* Sc2InAl2N5 [#44], neutral scandium-on-aluminum antisite defect (site 1 of 2), 50-atom cell, μ_i = μ_i(pure element): BLYP (remark: doubtful: it includes the strain energy of another functional's geometry) ΔE_f -1.0 eV
* Y3Ni2Zn [#123], neutral yttrium vacancy (next to 8 Ni and 6 Y), 24-atom cell, μ_i = μ_i(pure element): PBEsol ΔE_f 2.3 eV
* PbCdSn2Se4 [#6], neutral tin vacancy (site 2 of 2), 32-atom cell, μ_i = μ_i(pure element): HSE06 (remark: doubtful: it includes the strain energy of another functional's geometry) ΔE_f 0.4 eV
* ZrNbCN [Pmm2], neutral Zr vacancy (next to 4 C and 2 N), 32-atom cell, from the pure elements: r²SCAN ΔE_f 5.1 eV
* MnCo2Al3 [#123], neutral aluminum vacancy (14-fold site), 24-atom cell, μ_i = μ_i(pure element): PET-OMat-S (machine-learned potential) ΔE_f 2.9 eV
* Hg4SSeTe2 [#121], neutral tellurium vacancy, 32-atom cell, μ_i = μ_i(pure element): r2SCAN+D3(BJ) ΔE_f 2.4 eV
* Sc6IrSb2 [#157], neutral antimony vacancy, 27-atom cell, μ_i = μ_i(pure element): LDA (remark: doubtful: it includes the strain energy of another functional's geometry) ΔE_f 4.0 eV
* In2SbBi [#122], neutral indium vacancy, 32-atom cell, μ_i = μ_i(pure element): PBEsol (remark: doubtful) ΔE_f 1.5 eV
* Ba2Sr6Au [#225], neutral strontium vacancy, 36-atom cell, μ_i = μ_i(pure element): HSE06 (remark: doubtful: it includes the strain energy of another functional's geometry) ΔE_f 1.3 eV
* TiCoSi [#129], neutral cobalt vacancy, 24-atom cell, μ_i = μ_i(pure element): mBEEF ΔE_f 2.4 eV
* LaAg4Zn8 [#12], neutral zinc vacancy (site 4 of 4), 26-atom cell, μ_i = μ_i(pure element): vdW-DF-cx (remark: doubtful: it includes the strain energy of another functional's geometry) ΔE_f 0.7 eV
* TiV2Se6, neutral selenium vacancy (next to 2 Ti and 1 V) in a sheet, 27-atom cell, μ_i = μ_i(pure element): WC (remark: doubtful: it includes the strain energy of another functional's geometry) ΔE_f 1.8 eV
* CdIn2GeO6 [#146], neutral hydrogen interstitial, 40-atom cell, μ_i = μ_i(pure element): r²SCAN ΔE_f 0.9 eV
* YRh4Si2 [#136], neutral yttrium vacancy, 28-atom cell, μ_i = μ_i(pure element): r2SCAN+SOC (remark: doubtful: it includes the strain energy of another functional's geometry) ΔE_f 4.8 eV
* SrMnP [#129], neutral strontium vacancy, 24-atom cell, μ_i = μ_i(pure element): MACE-MPA-0 (machine-learned potential) ΔE_f 1.9 eV
* Ba2Au3Si [#25], neutral silicon-on-gold antisite defect (next to 3 Au), 24-atom cell, μ_i = μ_i(pure element): MS-PBEl (remark: doubtful: it includes the strain energy of another functional's geometry) ΔE_f 0.5 eV
* MgAu8Al2 [#2], neutral magnesium-on-aluminum antisite defect, 33-atom cell, μ_i = μ_i(pure element): HSE06 (remark: doubtful: it includes the strain energy of another functional's geometry) ΔE_f 0.1 eV
* Pd5Al2 [#2], neutral palladium-on-aluminum antisite defect, in the aluminum-rich limit, using a cell of 28 atoms: MACE-MPA-0 (machine-learned potential) ΔE_f 3.1 eV
* fcc Zr, neutral single vacancy, 27-atom cell, μ_i = μ_i(pure element): PET-OMAD-S (machine-learned potential) ΔE_f 1.8 eV; vs experimental value: Zr (β (bcc), Im-3m): vacancy formation energy 1.75 eV
* Ga5AlN5P [#8], neutral phosphorus-on-nitrogen antisite defect (site 5 of 5), 36-atom cell, μ_i = μ_i(pure element): LDA (remark: doubtful: it includes the strain energy of another functional's geometry) ΔE_f 2.4 eV
* Ca2Pd4ZnSb3 [#115], neutral antimony vacancy (4-fold site), 30-atom cell, μ_i = μ_i(pure element): AM05 (remark: doubtful: it includes the strain energy of another functional's geometry) ΔE_f 1.8 eV
* ScNi6P4 [#187], neutral nickel vacancy (11-fold site), 33-atom cell, μ_i = μ_i(pure element): HSE06 (remark: doubtful: it includes the strain energy of another functional's geometry) ΔE_f 1.3 eV
* Nb3Cu [#129], neutral niobium vacancy (next to 1 Cu and 13 Nb), in the copper-rich limit, using a cell of 32 atoms: r²SCAN ΔE_f 3.0 eV
* Sc2Zn2Sn [#127], neutral scandium vacancy, 30-atom cell, μ_i = μ_i(pure element): PBEsol ΔE_f 3.0 eV